DFT results

At the DFT-LDA level, a (100) film of LiFeAs (about 8 Å thick, with Cd for the outermost Li) shows a work function of 4.54 eV.